Calculated properties

## Sr3Ti2HfO9 (P-3m1)
r2SCAN results
cell volume per atom: 13 Å^3/atom

## Hf3ZrSe6Te2 (No. 10)
r2SCAN results
electronic density of states near the Fermi level (within about 0.4 eV): 0.145 states/eV per atom